Calculated properties

According to MACE-MPA-0 (machine-learned potential), Mg₅OSe₄ in Immm has a formation energy of -1.36 eV per atom.
At the DFT-r2SCAN level, ScNbAs in P4/nmm shows a formation energy of -0.99 eV per atom.
According to rVV10, ordered Zr₀.₂₅Ti₀.₇₅F₂ in R3m has a formation energy of -2.96 eV per atom.
According to SevenNet-l3i5 (machine-learned potential), Li3SbS4 in I-42m has a formation energy of -0.85 eV per atom.
According to DFT-PBEsol, Pd₂SbTi in P4/mmm has a formation energy of -0.55 eV per atom.
At the DFT (LDA) level, MgHgCd2Te4 in Cm shows a formation energy of -0.35 eV per atom.
According to rev-vdW-DF2, PtAl4Ge in P4/mmm has a formation energy of -0.46 eV per atom.
At the DFT-r2SCAN level, Br₅Cs₂STa in I4mm shows a formation energy of -1.68 eV per atom.